First-principles data

ordered In0.6Al0.4Sb [Imm2]
functional: r²SCAN+D3(BJ)-ATM
mean atomic volume: 32.3 Å^3/atom

Ba3Fe2ZnO9 [P-3m1]
functional: DFT-PBEsol
mean atomic volume: 12.2 Å^3/atom

BaIrAlO6 [P312]
functional: r²SCAN+D3(BJ)
mean atomic volume: 14.0 Å^3/atom

ScPt2Ge [Cmcm]
functional: DFT-HSE06
mean atomic volume: 16.5 Å^3/atom

Ir5Al6 [Immm]
functional: SevenNet-0 (machine-learned potential)
mean atomic volume: 14.7 Å^3/atom

RuCu4Au4 [I4/mmm]
functional: PET-OMat-S (machine-learned potential)
remark: doubtful: it relaxed to a cell whose proportions differ from the given one's by over 8%
mean atomic volume: 15.0 Å^3/atom

Ba2RuO2Se2 [C2/m]
functional: DFT-r2SCAN
mean atomic volume: 22.2 Å^3/atom

BaVF6 [R-3m]
functional: DFT-HSE06
mean atomic volume: 14.3 Å^3/atom

NbW2Mo5 [I4/mmm]
functional: PET-OMAD-S (machine-learned potential)
mean atomic volume: 15.7 Å^3/atom

ordered Zr1.5Ti0.5B [Cm]
functional: optB88-vdW
mean atomic volume: 15.9 Å^3/atom

La6Ag2Zn [P-3m1]
functional: r²SCAN+rVV10
mean atomic volume: 29.8 Å^3/atom

LaAu2Zn2 [I4/mmm]
functional: DFT-PBEsol
mean atomic volume: 20.3 Å^3/atom

Fe2CoRu5Ga8 [I4/mmm]
functional: DFT-r2SCAN
remark: doubtful
mean atomic volume: 13.1 Å^3/atom

Sc4InGeC2 [P-6m2]
functional: DFT-r2SCAN
mean atomic volume: 17.6 Å^3/atom

ordered K2.5Li0.5Sb [R-3m]
functional: MACE-MPA-0 (machine-learned potential)
mean atomic volume: 37.6 Å^3/atom

Li2AgPSe4 [I-42m]
functional: PET-OMAD-S (machine-learned potential)
mean atomic volume: 22.6 Å^3/atom